monoclinic Ni10PtFe (No. 12), -0.8% strain applied along the [010] axis
functional: DFT-HSE06
mean atomic volume: 12 Å3/atom

monoclinic AsSCl (No. 11)
functional: RPA@r2SCAN
formation enthalpy: -0.4 eV atom⁻¹

Mo3CuAl4 (P4/mmm)
functional: PET-OMAD-S (machine-learned potential)
G_H: 43.27 GPa
Young's modulus (Voigt–Reuss–Hill average): 119.8 GPa
elastic modulus C11: 207.3 GPa
elastic modulus C12: 200.2 GPa
elastic modulus C13: 121.3 GPa
elastic modulus C33: 250.8 GPa

tetragonal AlPt2Hf2Sb (No. 122)
functional: DFT (LDA)
remark: doubtful: it includes the strain energy of another functional's geometry
formation enthalpy: -1.0 eV atom⁻¹

rhombohedral CdSiF6 (No. 148), (10-10)-plane biaxial strain: +2%, cell clamped out of plane
functional: DFT-PBEsol
remark: without LO-TO splitting
ω_max(Γ): 685 cm-1

MgTe (F-43m), +2.4% biaxial strain in the (001) plane
functional: HSE06+BSE
n at 589 nm including e–h interaction: 2.797

Rh2PtAl3 (P4/mmm), on the lattice of Rh2CuAl3
functional: DFT-r2SCAN
(ρλ)_c: 8.596 10⁻¹⁶ Ω m²

monoclinic AlB2N3 (No. 8), +2% biaxial strain parallel to (001)
functional: PBEsol0
calculated smallest valence-to-conduction band gap at the same k-point: 5.218 eV

rhombohedral AlInPdBa (No. 160)
functional: DFT-HSE06
lowest zone-center optical phonon frequency (negative if imaginary): 64.09 cm-1

NiPd5 (Cmmm)
functional: DFT-PBEsol
bulk modulus: 204 GPa

orthorhombic TiCdCu2S2Se2 (No. 42)
functional: HISS
calculated smallest valence-to-conduction band gap at the same k-point: 2.185 eV

monoclinic NiSrBa2O4 (No. 15)
functional: DFT-HSE06
calculated band gap: 3.4 eV

tetragonal Ta2W5Nb (No. 139)
functional: DFT-PBEsol
remark: without LO-TO splitting
ω_max(Γ): 253 cm-1

orthorhombic Ta2ZrC (No. 65), +1% biaxial strain parallel to (001)
functional: DFT-r2SCAN
lowest zone-center optical phonon frequency (negative if imaginary): 111.7 cm-1

tau-MnAl (P4/mmm), -2.4% biaxial strain in the (110) plane
functional: SCAN
DOS near E_F (about ±0.2 eV): 0.488 states/eV per atom
Fermi-surface average of v_F: 5.254 10⁵ m/s
spin polarization near the Fermi level: -46.03 %
largest single-site spin moment (m_max): 2.657 μ_B
energy difference ΔE with respect to the unstrained lattice: 8.678 meV/atom
⟨σ_∥⟩ (tension positive): -5.121 GPa
expt.: unstrained MnAl (τ, P4/mmm): ordered moment 1.94 μB (for Mn)

triclinic InZn3AgTe5 (No. 1)
functional: DFT-PBEsol
formation enthalpy: -0.3 eV atom⁻¹

monoclinic Ga4Al2InP4Sb3 (No. 8)
functional: DD-r2SCANH
calculated band gap: 0.9 eV

hexagonal RuY (No. 194)
functional: DFT-PBEsol
elastic modulus C13: 73.33 GPa
elastic modulus C33: 282.3 GPa
elastic modulus C44: 31.60 GPa
polarization-averaged intraband plasma energy: 5.322 eV
Drude plasma frequency for light polarized in the basal plane: 2.667 eV
Drude plasma frequency for light polarized along c: 8.411 eV

trigonal In2CuAgNi2 (No. 156), -1% biaxial strain parallel to (11-20)
functional: HSEsol
calculated band gap: 0.0 eV

rhombohedral ordered Ta0.5Nb0.5C (No. 160)
functional: DFT-PBEsol
DOS near E_F (about ±0.2 eV): 0.104 states/eV per atom
G_H: 216.0 GPa
Young's modulus (Voigt–Reuss–Hill average): 529.3 GPa
elastic modulus C11: 583.7 GPa
elastic modulus C12: 162.3 GPa
elastic modulus C13: 183.1 GPa

tetragonal CuPd3 (No. 123)
functional: DFT-HSE06
calculated band gap: 0.0 eV

cubic ordered Mg0.75Hg0.25Te (No. 215)
functional: WC
mean atomic volume: 34 Å3/atom

cubic RhRuMnGe (No. 216)
functional: DFT-r2SCAN
mean atomic volume: 14 Å3/atom

CN (Pnnm), -1% uniaxial strain along [010]
functional: DFT-HSE06
calculated smallest valence-to-conduction band gap at the same k-point: 6.109 eV
energy difference ΔE with respect to the unstrained lattice: 0.975 meV/atom
stress along the uniaxial loading direction (positive for tension): -5.179 GPa

trigonal Ti5S2Se6Te2 (No. 156), +2% biaxial strain parallel to (0001)
functional: DFT (LDA)
mean atomic volume: 21 Å3/atom

tetragonal TiSnGe2Te2 (No. 99)
functional: DFT-HSE06
lowest zone-center optical phonon frequency (negative if imaginary): 30.40 cm-1

tetragonal AlZr2Ti (No. 139), lattice parameters set to ScZr2Al values
functional: DFT-r2SCAN
ab-plane electron-phonon resistivity at room temperature: 42.33 μΩ cm
c-axis electron-phonon resistivity at room temperature: 106.3 μΩ cm
electron-phonon coupling constant λ: 0.539
electron MFP at room temperature: 2.997 nm

cubic ordered Ba0.5Ca0.5 (No. 227)
functional: DFT-PBEsol
remark: doubtful: two programs disagree under PBEsol
ρ(300 K): 77 μΩ cm

tetragonal AlRh2Mo (No. 123)
functional: DFT-PBEsol
bulk modulus: 253 GPa

Ag2La3In (P4/mmm)
functional: SevenNet-0 (machine-learned potential)
bulk modulus: 48 GPa

monoclinic ordered PbGe0.25Sn0.75 (No. 3)
functional: DFT-HSE06
formation enthalpy: 0.2 eV atom⁻¹

orthorhombic Zr3TaC2N2 (No. 65)
functional: r2SCAN+SOC
formation enthalpy: -1.4 eV atom⁻¹